AuIrMn2 (space group P4/mmm, no. 123) | PBEsol (remark: not the ground state) | V/N: 14.3 Å3/atom
CuPt-ordered AlGaAs2 (space group R3m, no. 160) | revPBE | theoretical direct gap Eg,dir: 0.921 eV
Zn2Cd4PtPd (space group Pmm2, no. 25), neutral missing zinc atom (next to 8 Cd, 2 Pd and 2 Zn), supercell size: 32 atoms | r2SCAN+rVV10 | electronic DOS in a window of about ±0.4 eV centered on the Fermi energy: 0.331 states/eV per atom
(010)-oriented InAlSc4N6 surface (space group C2/m, no. 12), 9.4 Å slab | HSEsol | theoretical E_gap: 1.98 eV
Bi2Sb2Se3S3, freestanding sheet | LDA | theoretical E_gap: 0.47 eV
Al4P3As (space group Cm, no. 8) | PBEsol | theoretical direct gap Eg,dir: 1.581 eV
Nb, (111) slab, with a thickness of about 10 Å | PBE | lattice parameter a: 4.671 Å | mean NN distance: 2.736 Å | thickness d from the bottommost to the topmost atom: 8.893 Å
Ga4As3P (space group P-43m, no. 215) | SCAN | E_form: -0.39 eV per atom
(110)-oriented zinc-blende SiGe surface, 4.0 Å layer with hydrogen surface passivation | PBE | electron affinity (EA): 2.88 eV
NbS2 (space group P6_3/mmc, no. 194) | PBE (remark: doubtful) | electronic DOS in a window of about ±0.4 eV centered on the Fermi energy: 0.681 states/eV per atom
Ti3HfO8 (space group Cmmm, no. 65), substitutional nitrogen on the oxygen site (site 2 of 3), 12.5% N doping | PBEsol | net magnetic moment of the simulation cell (spin only): 1 μ_B
GeSi11 (space group P3m1, no. 156), neutral hydrogen interstitial defect, supercell size: 48 atoms | PBEsol (remark: doubtful: the moment doesn't fit the electron count, so bands are partly filled on this k-mesh) | net magnetic moment of the simulation cell (spin only): 0.556 μ_B | largest atomic spin magnetic moment: 0.056 μ_B
TiGe3O8 (space group C2/m, no. 12), substitutional nitrogen on the oxygen site (site 2 of 3), 4.17% N doping | PBEsol (remark: doubtful) | largest atomic spin magnetic moment: 0.306 μ_B
Nb2YLaO8 (space group C2, no. 5), neutral yttrium interstitial, supercell size: 24 atoms | PBE (remark: doubtful) | net magnetic moment of the simulation cell (spin only): 0.004 μ_B | largest atomic spin magnetic moment: 0.001 μ_B
(111)-oriented Cu3Au-type Ir3V surface, 6.6 Å slab | rev-vdW-DF2 (remark: doubtful: it includes the strain energy of another functional's geometry) | surface energy: 2.92 J m-2
MnP-type NiSi (space group Pnma), (100) surface, 7.7 Å film | PBE | electronic DOS in a window of about ±0.2 eV centered on the Fermi energy: 0.568 states/eV per atom